crystal; space group; case; method; remark; result
BaSr3In4N4; No. 107; -; r2SCAN meta-GGA; -; "D(E) averaged from about 0.4 eV below to about 0.4 eV above EF 0.185 states/eV per atom; Γ-point frequency of the computational cell's topmost phonon branch 602.3 1/cm; energy of mixing ΔE_mix (reference states: SrInN and BaInN, both in space group P4/nmm) 16.69 meV per atom"
TaNbMoRh; F-43m; -; MACE-MPA-0 (machine-learned potential); -; lowest q = 0 optical phonon frequency ν_opt (minus sign if imaginary) 152.5 1/cm
LiCuAl2SeTe3; P1; -; HSE06 hybrid DFT; -; "Γ-point frequency of the computational cell's topmost phonon branch 361.0 1/cm; energy of mixing ΔE_mix (reference states: Cu2Al2SeTe3 and Li2Al2SeTe3, both in space group C2) 5.436 meV per atom"
W2ReS5Te; No. 8; -; r2SCAN+D3(BJ); -; mean bond length at the W site for 6-fold coordination 2.439 Å
B5P3Sb2; R3m; +2% biaxial strain in the (0001) plane; SevenNet-0+D3(BJ) (machine-learned potential); without LO-TO splitting; highest Γ-point phonon frequency 717 1/cm
WAu5; R32; -; EAM (force field); -; atomic volume 17.3 Å^3/atom
MgNb2Ti; No. 123; with the lattice vectors of MgZr2Ti; MACE-MPA-0 (machine-learned potential); without LO-TO splitting; highest Γ-point phonon frequency 211 1/cm
Au5AgSi; No. 123; -; r2SCAN meta-GGA; -; "ρab (phonon-limited, 300 K) 9.385 micro-ohm cm; phonon resistivity ρph parallel to c at room temperature 9.283 micro-ohm cm; λep 0.417; electron mean free path at room temperature 12.02 nm"
Ca4Mg2Sb3As; No. 8; -; WC; -; harmonic average of the effective mass of holes over crystal directions 0.347 m0
LiY2AuO2Te2; No. 115; -; DFT (PBEsol); -; atomic volume 19.2 Å^3/atom
CuGeF6; No. 2; (001) biaxial strain, ε = -1%; SevenNet-0 (machine-learned potential); -; atomic volume 12.5 Å^3/atom
SrInAlTeSe3; No. 39; -; DFT (PBEsol); -; effective mass of electrons 0.24 m0
Li2AgSO4F; No. 111; -; DFT (PBEsol); -; "harmonic average of the effective mass of holes over crystal directions 1.373 m0; Γ-point frequency of the computational cell's topmost phonon branch 1080 1/cm"
Nb10CoIr; No. 12; -; r2SCAN meta-GGA; -; "D(E) averaged from about 0.4 eV below to about 0.4 eV above EF 0.866 states/eV per atom; Γ-point frequency of the computational cell's topmost phonon branch 252.4 1/cm"
Au2In7Sn; No. 1; -; HISS; doubtful; "D(E) averaged from about 0.4 eV below to about 0.4 eV above EF 0.309 states/eV per atom; energy of mixing ΔE_mix (reference states: AuSn4 and AuIn4, both in space group Ccce) -8.882 meV per atom"
LiSb3O4Cl2; Amm2; -; AM05; doubtful; effective mass of electrons 0.55 m0